Calculated properties

methylated amorphous SiO2 (a model of SiOCH), with 2.8 Si-CH3 and 1.4 OH per nm², reaction OH* + BuSH → SBu* + H2O (BuSH = butanethiol), 1.45 nm² cell, gas at 10 Pa | transition-state theory on r²SCAN+rVV10 (remark: this method missed its lab check on sticking probabilities; one patch of a glass that a learned potential made; the slab may have a lower form; with estimated vibrations) | Arrhenius activation energy of the reaction from the adsorbed state (250 °C): 1.63 eV | log10 of the prefactor of the reaction from the adsorbed state in s⁻¹ (250 °C): 11.5 | log10 of the rate constant of the reaction from the adsorbed state in s⁻¹ (250 °C): -4.2 | log10 of the reverse rate constant in s⁻¹ (250 °C): 4.1 | log10 of the reaction probability per collision (250 °C): -15.0